Simulation summary

the reaction HCOOH* → COOH* + H* on Ru(10-15) precovered with 8.9 CO per nm², 1.35 nm² cell
functional: optB88-vdW//rev-vdW-DF2
remark: the same calculation in rev-vdW-DF2 missed its lab check on clean surfaces' barriers; the barrier may be too high, as the path starts above the reactants' lowest state; the layer rearranges into a higher form than its reference, and a lower one may exist; the search may have missed a lower arrangement of the layer; the clean surface's value is doubtful
energy of the transition state less that on the clean surface, both relative to the gas: 0.84 eV

m-hafnium(IV) oxide, defect pair of a hafnium vacancy and the hydrogen interstitial (V(Hf)–H(i)), net spin 1 μB at charge -2 and 0 μB at charge -3
functional: r2SCAN
remark: one charge is never the lowest (negative U); the host also self-traps holes; such energies were too low in their lab check
vertical photoionization energy (hole release from charge -2): 2.37 eV

gas-phase reaction of CoH(PF3)3 with CH3CH2I giving the oxidative-addition product CoH(C2H5)I(PF3)3
functional: ωB97X-D3(BJ)
remark: a species has a lower, rearranged form; the path may end in a higher isomer of the product; a species is a high-lying singlet, not what would really form
Hirshfeld charge on the Co in the product: -0.18 e

elemental silicon, defect pair of substitutional zinc and the chromium interstitial (Zn(Si)–Cr(i)), net spin 3 μB at charge +1 and 4 μB at charge 0
functional: r2SCAN
remark: such energies were too low in their lab check
vertical emission energy if radiative (electron capture at charge +1): 0.42 eV
vertical photoionization energy (electron release from charge 0): 0.55 eV
vertical emission energy if radiative (hole capture at charge 0): 0.22 eV
vertical photoionization energy (hole release from charge +1): 0.36 eV

clean c-TaN(100) with a distorted structure, N atom (bonded to 2 C and Hf) of intact adsorbed Hf(NMe2)4, coverage 0.65 per nm²
functional: r²SCAN on r²SCAN+rVV10 geometries
remark: the thin slab distorts; the surface is metastable, as it has a lower form; the hole is probably overscreened in this small cell; a charge-transfer final state, so the main line may lie higher
Bader charge of N (with the core hole, counting its charge): -1.20 e
adsorbate's gain of Bader electrons with the core hole (which overstates the charge transfer): 0.66

NH2/OH/NH-terminated a-Si2N2O (1.7, 3.4 and 3.4 groups/nm², respectively), etch step (*N)(*O)2Si(NH2) + HF(g) + NH3(g) → (*N)(*O)2SiF + NH3(g) + NH3(g) (HF replacing NH2, with NH3 as the proton's relay), at the Si that starts bonded to O at 1.63, O at 1.64, N at 1.71 and N at 1.72 Å, whose 1.71 Å bond breaks, 1.18 nm² cell
functional: HSE06-D3(BJ)//r²SCAN+rVV10
remark: r2SCAN+rVV10 missed its lab check on barriers; a higher saddle may lie on the way; its edge-sharing tetrahedra may be unusually reactive; one patch of a glass that a learned potential made; one site of one small amorphous model; the saddle covers only a later part of the step; the saddle may be that of another motion; the surface is metastable, as it has a lower form
transition-state energy (relative to the separated reactants): -1.13 eV
overall barrier (largest rise from any state to a later one, desorption included): 1.32 eV

polar orthorhombic (Pca21) ZrO2 with V on 3.12% of the cation sites and N on 1.56% of the anion sites, stress-free, one quasi-random Zr31VO63N cell, uniform polarization reversal through the tetragonal structure
functional: HSE06 on r²SCAN+rVV10 geometries
remark: not checked against measurements
switching barrier: 39.5 meV per formula unit

ligand redistribution WH(O)F3(g) + SiH4(g) → WH2(O)F2(g) + SiH3F(g)
functional: CCSD(T)//ωB97X-D3(BJ) (ωB97X-V for some structures)
remark: not checked against measurements; part of the path wasn't followed, so the barrier may be higher; its basis overbinds saddles with such heavy atoms, so the barrier is probably too low
activation enthalpy at 298 K (from separated reactants, singlet path): 65.8 kJ/mol

fluorinated bixbyite Y2O3(111) (3.1 bridging F/nm²) after adsorption of 3.1 HF/nm², 1.94 nm² cell
functional: r²SCAN+rVV10
remark: a rebuilt layer, which a real surface needn't reach
highest occupied level of the slab's upper half (relative to vacuum): -5.25 eV
lowest unoccupied level of the slab's upper half (relative to vacuum): -1.05 eV

regular O atom near the interface of amorphous SiO2 on β-Ga2O3(-201), 1.4 Å into the amorphous SiO2 from interface 1, total charge +1, reaction: among the atoms of O-H, a step that breaks Ga-O and O-H and forms O-H
functional: r2SCAN
remark: one path at one site in one model; a more direct path may be much lower; not checked against measurements
forward barrier: 0.67 eV

adsorbate-free Mo(110), band of the wag of CH2 bonded to three Mo (one mode per cell) at the reacting site after the step Me* → CH2* + H* (earlier: Me is adsorbed alone), 1.1 nm² cell
functional: r²SCAN+rVV10
remark: not checked against measurements; the product may have lower forms
infrared intensity (per cell, field normal to the surface): 0.0 km/mol

Al(CH3CH(CH2)CH3)I2 adsorbed on Al/Cu-terminated θ-CuAl2(101)
functional: optB88-vdW//rev-vdW-DF2
remark: the same calculation in rev-vdW-DF2 missed its lab check; some starts fell apart, so it may be short-lived
adsorption energy (negative if bound): -1.99 eV
formation energy (against Al(s), CH4(g), HI(g) and H2(g)): -1.61 eV

GeH2(SiH3)-SiH3 + H2O2 reaction in water (Ge–Si bond oxidation, cluster model of SiGe), 4 further explicit waters, etchant at 1 mol/L, multistep oxidation
functional: LC-ωPBE-D3(BJ)/SMD//B3LYP-D4
remark: this method missed its lab check; the change with temperature is unreliable; ωB97M-V's barriers for Ge and SiGe are far above those from measured etch rates
log10 of the Eyring rate per bond in s⁻¹ (80 °C, 1 mol/L of etchant): -8.5

4H-carborundum [P6_3mc], defect pair of boron incorporated on the silicon sublattice and antisite carbon on the silicon sublattice (BSi–CSi), 4H polytype, charge 0, C1 symmetry, local vibrational mode: the 5th highest of 5 found about its light atoms, mainly a stretch of C-C, in a phonon gap
functional: r2SCAN
remark: its lab check passed, but had no case like this; further local modes may be missing
isotope shift of the harmonic wavenumber (¹³C in place of ¹²C at the defect's C): -2.2 cm-1
isotope shift of the harmonic wavenumber (¹³C in place of ¹²C at a C 1.69 Å from the defect's C): -13.1 cm-1

A-type lanthanum sesquioxide, manganese incorporated on the lanthanum sublattice (MnLa), charge +1, spin 3/2, about Cs symmetry, nucleus: La with 7 O at 2.35 to 2.71 Å, 4.02 Å from the atom with the most spin, mean of 2 alike
functional: HSE06
remark: this charge is never the stable one
net spin on the atom (in its Voronoi cell): 0.005 electrons
net p spin on the atom (in its PAW sphere): 0.001 electrons
net d spin on the atom (in its PAW sphere): 0.003 electrons
net f spin on the atom (in its PAW sphere): 0.001 electrons

bare AlN(10-10), F atom (bonded to C, and to Al of the surface) of intact adsorbed hexafluorobutadiene, coverage 1.08 per nm²
functional: PBEsol ΔSCF on r²SCAN+rVV10 geometries
remark: not checked against measurements; at best metastable, as a reacted form is lower
core-level F 1s binding-energy shift (relative to F bonded to C in gaseous C4F6, 1.35 Å from its heavy neighbour): -0.84 eV